Simulation summary

Task: estimate the r2SCAN result for FeIr4TiZn2 [P4/mmm, no. 123].
Answer: EFG V_zz (Ti) -0.35 ×10²¹ V/m², titanium electric field gradient (EFG) asymmetry parameter 0.00, Ti quadrupolar coupling constant C_Q (absolute value) 2.07 MHz, Ti NQR frequency ν_NQR (highest line) 0.444 MHz, EFG V_zz (Fe) 0.38 ×10²¹ V/m² and iron electric field gradient (EFG) asymmetry parameter 0.00

Task: estimate the r2SCAN result for As3H4MnNS6 [R3, no. 146].
Answer: paramagnetic Curie temperature θ_p -17 K

Task: estimate the r2SCAN result for Cr4NbW [F-43m, no. 216].
Answer: absorption cross section per unit volume of a small sphere in water from 400 to 700 nm 8.0 μm²/μm³ and absorption cross section per unit volume of a small sphere in water from 700 to 1350 nm 3.0 μm²/μm³

Task: estimate the r2SCAN+rVV10 result for As2CaK2Mg [P-4m2, no. 115].
Answer: cell volume per atom 29 Å^3/atom